Formula & Space group & Case & Theory & Remark & Result \\
\hline
monoclinic HfO2 & P21/c & Sr on Hf's site next to Ti on Hf's site & hybrid DFT (HSE06) & - & metastable ε(-2/-1) − Ev 1.24 eV; metastable Ec − ε(-2/-1) 4.45 eV \\
m-zirconium(IV) oxide & - & (O(i)–Cl(O)) defect complex & hybrid DFT (HSE06) & - & metastable ε(+1/+2) − Ev 0.63 eV; metastable Ec − ε(+1/+2) 4.57 eV \\
HfZrO4 & Pc & vacancy of O next to a vacancy of O, an ordered alloy & hybrid DFT (HSE06) & - & metastable ε(-2/-1) − Ev 4.91 eV; metastable Ec − ε(-2/-1) 0.67 eV; metastable ε(-3/-2) − Ev 5.34 eV; metastable Ec − ε(-3/-2) 0.24 eV; metastable ε(-4/-3) − Ev 5.19 eV; metastable Ec − ε(-4/-3) 0.39 eV \\
α-aluminum(III) oxide & R-3c, no. 167 & (O(i)–Y(Al)) defect complex & hybrid DFT (HSE06) & Y_Al–O_i(-2) is lower with its parts further apart & metastable ε(-2/-1) − Ev 4.03 eV; metastable Ec − ε(-2/-1) 4.08 eV \\
monoclinic gallium sesquioxide & - & (O(i)–Zr(Ga)) defect complex & DFT (r2SCAN) & - & metastable ε(0/+1) − Ev 1.58 eV; metastable ε(-1/0) − Ev 1.47 eV \\
hexagonal gallium mononitride & - & (Cd(Ga)–As(N)) defect complex & hybrid DFT (HSE06) & As_N–Cd_Ga(+3) can rearrange into a lower defect; As_N–Cd_Ga can rearrange into a lower defect & metastable ε(+2/+3) − Ev 0.91 eV; metastable Ec − ε(+2/+3) 2.29 eV \\
low quartz (silicon(IV) oxide) & - & (V(Si)–As(Si)) defect complex & hybrid DFT (HSE06) & As_Si–v_Si(-1) has rearranged away from the named sites; the host may rearrange around As_Si–v_Si(-1) & metastable ε(-2/-1) − Ev 5.26 eV; metastable Ec − ε(-2/-1) 2.52 eV \\